DFT results

Th2Pt2Sn (P4/mbm, No. 127) by r²SCAN → mass density 13.41 g/cc, cohesive energy (E_coh) 6.52 eV atom⁻¹, N(E_F) 0.48 per eV per atom
LiCuO2 (C2/m, No. 12), NM calculation by r²SCAN+U+rVV10 → formation enthalpy -1.22 eV atom⁻¹
BeAl2Si2O8 (I41/acd, No. 142) by r²SCAN → formation enthalpy -3.10 eV atom⁻¹
Ba9Bi2Te6 (P21/c) by r²SCAN+rVV10 → magnetic moment 0.00 μB/atom
La4Ir9B2 (P-3m1) by r²SCAN+rVV10 → modulus of rigidity 84 GPa, Young's modulus 221 GPa
Mg8PtCd7Sn16P32 (2 1 1) (P-4, No. 81) by r²SCAN (remark: may be polar) → surface energy per unit area 0.85 J/m2
Fe3Co2Al3 (11-20) (R3m, No. 160) by r²SCAN (remark: on (11−20), O next to Al and Fe, H to Co and Fe) → H2O dissociated-state energy with the fragments next to each other (r2SCAN meta-GGA) -1.52 eV
Mn4Ge3Si (R3), (11-20) surface, slab: large by RPBE → DFT (RPBE) adsorption energy for C* 2.28 eV, DFT (RPBE) adsorption energy for O* -0.37 eV, ΔE_C* − ΔE_O* (RPBE) 2.65 eV
MnPaU3N8 (I4mm, No. 107), neutral nitrogen-site vacancy (V_N), N-rich chemical potentials by r²SCAN → formation enthalpy 0.63 eV
Al4GeO8 (C2/m) by HSE06 → formation enthalpy -2.81 eV atom⁻¹
Rh7Pt3Sn2 (0001) (P-3m1, No. 164) by r²SCAN → surface energy per unit area 0.94 J/m2
ScPt9In4 (P63/mmc), (0001) surface by r²SCAN → surface energy per unit area 1.28 J/m2
Li3TaO4 (C2/m, No. 12) by r²SCAN → mass density 5.90 g/cc, formation energy with respect to competing phases 8 meV/atom, cohesive energy (E_coh) 5.71 eV atom⁻¹
MoSeS (P-3m1, No. 164) by r²SCAN+rVV10 → cell volume per atom 19.4 A^3/atom
RuPt2 (P-3m1, No. 164) by GGA-PBEsol → formation enthalpy 0.02 eV atom⁻¹
Al2Te3 (Cc, No. 9), germanium incorporated on the aluminum sublattice (Ge_Al) by the study of a defect in HSE06 (with r²SCAN+rVV10's lattice and size correction) → germanium donor binding energy below the conduction band edge with the HSE06 hybrid functional 1.37 eV, HSE06 defect acceptor level above the VBM 1.07 eV, depth of the deepest CTL from the closest band edge (HSE06 hybrid functional) 1.07 eV